r2SCAN gives C54 Al2Ru (+1% isotropic strain within the (100) plane) a lowest q = 0 optical phonon frequency ν_opt (minus sign if imaginary) of 131.9 cm^-1.
MACE-MPA-0 (machine-learned potential) gives VAg3S3Se in #160 a mean atomic volume of 29.3 Å^3/atom.
PET-OMat-S (machine-learned potential) gives ordered Hg0.25Zn0.75Se0.5Te0.5 in #6 a formation enthalpy of -0.46 eV atom⁻¹.
rSCAN gives ordered Ta2CSi0.5Ge0.5 in #187 a density of states within about 0.2 eV of the Fermi energy of 0.302 states/eV per atom.
r2SCAN+rVV10 gives Sn4S5O in Cm (remark: doubtful: the cell and its end members may not have kept one structure) a mixing energy relative to Sn2O3 and Sn2S3 in the C2/m structure of 51.68 meV/atom.
HSE06 predicts that RhY2Mg in #123 has a calculated electronic band gap of 0.00 eV.
LDA gives γ′-tetracobalt nitride (+2.4% isotropic strain within the (001) plane) a net magnetization of 1.21 μB/atom.
r2SCAN gives TiZnSc2O6 in #148 a ρ of 4.425 g/cm3, an avg. NN distance r_NN of 1.993 Å, a lattice parameter a of 5.305 Å, a lattice parameter c of 13.82 Å and an average distance from the Sc site to its 3 nearest neighbors of 2.034 Å.
PBEsol predicts that InNaRb2F6 in #87 (+3.6% isotropic strain within the (110) plane) has a calculated electronic band gap of 5.29 eV.
PBEsol gives ordered Mg0.5Zn0.5O in #164 (under uniaxial strain of +0.5% in the [0001] direction) a lowest q = 0 optical phonon frequency ν_opt (minus sign if imaginary) of 81.58 cm^-1, an orientation-averaged phonon thermal conductivity at room temperature of 6.115 W/(m K), a lattice thermal conductivity perpendicular to the c axis at room temperature of 7.349 W/(m K), a κ_L along the c axis at room temperature of 3.648 W/(m K) and a Tr(κ_L)/3 at room temperature with zero isotopic mass variance of 6.234 W/(m K).
r2SCAN predicts that ZnCsAs in #12 has a shortest center-to-vertex distance in the As coordination polyhedron of 2.419 Å and a longest As bond length in the first coordination shell of 2.602 Å.
r2SCAN gives Cu4Sn2S2Te3Se in P1 an average distance between Te and its 4 nearest neighbours of 2.624 Å.